Na2BaSrP2 (space group P-4m2) was studied in N12, where its bulk modulus equals 32 GPa.